Computed values

compound  system  theory  remark  initial-state zinc 1s core-electron binding energy minus its mean value in the film without defects [eV]  initial-state ΔBE(Zn 1s) vs. the same atom without the defect [eV]
amorphous gallium-zinc oxide (1:2 Ga:Zn)  Zn atom (with a share of the trapped electrons; neighbours O at 1.90 and 2.13 Å; nearest metal Zn at 2.38 Å; 1.71 Å from the defect) at an O vacancy with one H 4.0 Å away (charge -1; as H on metal; the missing O was bonded to 1 Ga and 2 Zn; the metals nearest to the vacant site are Zn at 1.4 Å, Zn at 1.7 Å, Ga at 2.1 Å, Ga at 3.1 Å and Zn at 3.2 Å)  r²SCAN  not checked against measurements; a learned potential made the glass; metals trap two of the electrons, and in HSE06 such forms are almost never as stable as charge +1; without the cell's charged background, about 0.2 eV higher per unit of positive charge; with the core hole its sign may differ  0.73  0.14